We ran DFT (PBEsol) on L12 Ni3Fe (111) in #221 (4.0 Å thick film) and found that its mean nearest-neighbour (NN) spacing is 2.387 Å, its geometric slab thickness excluding atomic radii is 1.954 Å and its shortest interatomic contact is 2.387 Å.
We ran DFT (PBEsol) on NbTiSi4 (010) in #38 (5.3 Å thick film) and found that its mean nearest-neighbour (NN) spacing is 2.484 Å, its geometric slab thickness excluding atomic radii is 3.792 Å and its shortest interatomic contact is 2.390 Å.
We ran DFT (PBEsol) on the (0001) surface of WPb2 in P6222 (12.6 Å film) and found that its mean nearest-neighbour (NN) spacing is 2.855 Å, its geometric slab thickness excluding atomic radii is 10.60 Å and its shortest interatomic contact is 2.694 Å.
When the (100) surface of ScZr3Si4 in Imm2 (7.6 Å film) is calculated with DFT (PBE), the mean nearest-neighbour (NN) spacing is 2.572 Å, the geometric slab thickness excluding atomic radii is 6.038 Å and the shortest interatomic contact is 2.391 Å.
We ran DFT (PBE) on a (110) film of Li3Mg2 (about 9 Å thick, with Cd for the outermost Li) and found that its mean nearest-neighbour (NN) spacing is 2.966 Å, its z_max − z_min of the atomic positions is 8.293 Å and its dNN between a substituted site and the rest of the film is 2.977 Å.
When HfSnGe2 (11-20) in #160 (6.5 Å thick film) is calculated with DFT (PBE) (remark: doubtful: the cells may differ in a second way, such as a distortion that only some of them made, so their differences needn't come from the stated change), the mean nearest-neighbour (NN) spacing is 2.696 Å, the geometric slab thickness excluding atomic radii is 4.693 Å and the shortest interatomic contact is 2.611 Å.
When the (110) surface of BaSrO2 in P4/mmm (8.2 Å film) is calculated with DFT (PBE), the mean nearest-neighbour (NN) spacing is 2.602 Å, the geometric slab thickness excluding atomic radii is 5.609 Å and the shortest interatomic contact is 2.494 Å.
When Cu2La (10-11) in #191 (10.5 Å thick film) is calculated with DFT (PBEsol), the mean nearest-neighbour (NN) spacing is 2.600 Å, the geometric slab thickness excluding atomic radii is 7.973 Å and the shortest interatomic contact is 2.418 Å.
We ran DFT (PBEsol) on iron selenide (11-20) in #194 (5.6 Å thick film) and found that its mean nearest-neighbour (NN) spacing is 2.310 Å, its geometric slab thickness excluding atomic radii is 3.792 Å and its shortest interatomic contact is 2.271 Å.
When ZnHgSeTe (11-20) in #156 (4.3 Å thick film) is calculated with DFT (r2SCAN), the mean nearest-neighbour (NN) spacing is 2.478 Å, the geometric slab thickness excluding atomic radii is 2.620 Å and the shortest interatomic contact is 2.381 Å.
We ran DFT (PBE) on the (11-20) surface of ZnSiN2 in R-3m (8.5 Å film) and found that its mean nearest-neighbour (NN) spacing is 1.854 Å, its geometric slab thickness excluding atomic radii is 7.914 Å and its shortest interatomic contact is 1.733 Å.
We ran DFT (PBEsol) on AlInB2Sb4 (010) in #8 (10.1 Å thick film) and found that its mean nearest-neighbour (NN) spacing is 2.378 Å, its geometric slab thickness excluding atomic radii is 9.428 Å and its shortest interatomic contact is 2.238 Å.
When GaBSb2 (11-20) in #160 (6.1 Å thick film) is calculated with DFT (PBE), the mean nearest-neighbour (NN) spacing is 2.260 Å, the geometric slab thickness excluding atomic radii is 4.755 Å and the shortest interatomic contact is 1.729 Å.
We ran DFT (PBE) on CaSr (110) in #123 (11.5 Å thick film) and found that its mean nearest-neighbour (NN) spacing is 3.980 Å, its geometric slab thickness excluding atomic radii is 8.795 Å and its shortest interatomic contact is 3.917 Å.
When TiHfN2 (010) in #12 (13.9 Å thick film) is calculated with DFT (PBEsol), the mean nearest-neighbour (NN) spacing is 2.101 Å, the geometric slab thickness excluding atomic radii is 12.27 Å and the shortest interatomic contact is 1.998 Å.
When ZnHgCdTe3 (100) in #44 (4.5 Å thick film) is calculated with DFT (r2SCAN), the mean nearest-neighbour (NN) spacing is 2.676 Å, the geometric slab thickness excluding atomic radii is 3.090 Å and the shortest interatomic contact is 2.573 Å.